DFT results

a-InGaZnO₄, O atom (bonded to 3 In and 1 Ga at 1.91 to 2.34 Å), melt-quench model no. 8, without defects / r²SCAN with semicore states (remark: such values missed their lab check; a learned potential made the glass) / quadrupole coupling C_Q of ¹⁷O 3.43 MHz